Simulation summary

compound & symmetry & system & method & remark & result \\
\hline
monoclinic NbAlLu$_2$O$_7$ & Cm, no. 8 & (001) in-plane biaxial strain of +1.6% & vdW-DF-cx & - & harmonic mean of the directional hole effective masses 3.711 mₑ; strain energy E$_s$ 4.358 meV/atom; mean in-plane stress (negative in compression) 3.062 GPa \\
hexagonal Ag$_3$Cu$_2$Sc$_3$ & P$\bar{6}$2m, no. 189 & - & r²SCAN & doubtful & elastic stiffness constant C$_{33}$ 112.7 GPa \\